First-principles data

| compound | space group | system | method | remark | result | measured |
|---|---|---|---|---|---|---|
| Ga4Al2P5As | Pmm2 | -1.5% uniaxial strain along [010] | DFT (PBEsol) | - | maximum distance from Ga to its first-shell neighbors 2.414 Å; average lateral strain 0.360 % | - |
| Ge2Bi2Te5 | Cm, No. 8 | +2.25% uniaxial deformation along [100] | DFT (r2SCAN) | - | lattice constant a 14.08 Å; lattice parameter b 6.168 Å; cell length c 9.821 Å; crystal density 6.535 g/cm³; mean NN distance 2.853 Å; shortest Bi–neighbor distance in the first coordination shell 2.931 Å | unstrained Ge2Bi2Te5 (trigonal, P-3m1): density = 7.17 g/cm³ (293 K, from X-ray cell) |
| palladium disulfide | P-3m1, No. 164 | - | optB86b-vdW | doubtful: it includes the strain energy of another functional's geometry | ΔE relative to Pbca 51.61 meV per atom | - |
| AlScInN3 | C2/m, No. 12 | C2 ordered phase, 57% dissimilar pairs | mBJ | doubtful | conduction-band effective mass 0.35 mₑ | - |